When a V_S–F complex near the a-HfO2/1L-WS2 interface (within 1L WS2, 1.5 Å away from interface no. 1) is calculated with HSE06+D3(BJ) (remark: one site in one model; a metastable level; this method missed its lab check), the transition level above valence band of monolayer WS2 (0/-1) is 1.80 eV.